[PBEsol] GeSiN2O(100) [P21, No. 4], 9.6 Å slab: electron affinity = 3.9 eV
[optB88-vdW] Ge5Si(010) [Imm2, No. 44], H-capped slab of thickness 12.1 Å: ionization potential = 4.6 eV